Na2PdPtIn (Cc, no. 9) by RPBE (remark: relaxed again to a volume 11% larger than its try's) -> RPBE-calculated adsorption energy E_ads for CO -1.40 eV